Calculated properties

r2SCAN+D3(BJ) run on Bi₄S₃Te₃ (space group C2/m, no. 12) finished: d_avg (Bi site to first-shell neighbours) = 2.929 Å